Crystal & Space group & Functional & Result \\
\hline
C3H5N5O3Zn & Cc, No. 9 & r2SCAN+rVV10 and r2SCAN & stiffness coefficient c11 83.7 GPa; stiffness coefficient c12 39.8 GPa; stiffness coefficient c13 29.3 GPa; stiffness coefficient c22 64.8 GPa; stiffness coefficient c23 23.9 GPa; stiffness coefficient c33 41.9 GPa \\
RuScSbO6 & P42nm, No. 102 & r2SCAN and HSE06 & stiffness coefficient c11 271 GPa; stiffness coefficient c12 188 GPa; stiffness coefficient c13 163 GPa; stiffness coefficient c33 417 GPa; stiffness coefficient c44 105 GPa; stiffness coefficient c66 210 GPa \\
ZnMnTeSe & R3m & r2SCAN+rVV10 and HSE06 & stiffness coefficient c11 86.6 GPa; stiffness coefficient c12 41.3 GPa; stiffness coefficient c13 34.5 GPa; stiffness coefficient c33 84.0 GPa; stiffness coefficient c44 15.9 GPa; stiffness coefficient c14 -6.6 GPa \\
WOF3 & P212121, No. 19 & r2SCAN+U and HSE06 & stiffness coefficient c11 40.4 GPa; stiffness coefficient c12 27.2 GPa; stiffness coefficient c13 18.8 GPa; stiffness coefficient c22 92.4 GPa; stiffness coefficient c23 31.7 GPa; stiffness coefficient c33 75.1 GPa \\
Al2Ag2TeSe3 & C2, No. 5 & r2SCAN+rVV10 and r2SCAN & stiffness coefficient c44 22.1 GPa; stiffness coefficient c55 14.1 GPa; stiffness coefficient c66 21.7 GPa; stiffness coefficient c15 -7.5 GPa; stiffness coefficient c25 1.0 GPa; stiffness coefficient c35 3.1 GPa \\
Nb2Si2O8(SO4) & Cc & r²SCAN & stiffness coefficient c46 -11.5 GPa \\
WTiMgBa3O9 & P63mc, No. 186 & r²SCAN & stiffness coefficient c11 217 GPa; stiffness coefficient c12 79.4 GPa; stiffness coefficient c13 60.5 GPa; stiffness coefficient c33 245 GPa; stiffness coefficient c44 51.4 GPa \\
CoBaF4 & Cc, No. 9 & PBEsol+U & stiffness coefficient c46 -0.3 GPa \\
Sc6Ba5O14 & Cmc21, No. 36 & r²SCAN & stiffness coefficient c11 97.4 GPa; stiffness coefficient c12 46.6 GPa; stiffness coefficient c13 49.1 GPa; stiffness coefficient c22 97.9 GPa; stiffness coefficient c23 42.3 GPa; stiffness coefficient c33 105 GPa \\
MgCa2AsP & Cmc21, No. 36 & r²SCAN & stiffness coefficient c11 117 GPa; stiffness coefficient c12 31.5 GPa; stiffness coefficient c13 31.1 GPa; stiffness coefficient c22 89.6 GPa; stiffness coefficient c23 31.2 GPa; stiffness coefficient c33 72.0 GPa \\
ZnBeS2 & Cm & r²SCAN & stiffness coefficient c46 12.2 GPa \\
AgSc5S8 & F-43m & r²SCAN & stiffness coefficient c11 97.5 GPa; stiffness coefficient c12 65.7 GPa; stiffness coefficient c44 30.0 GPa \\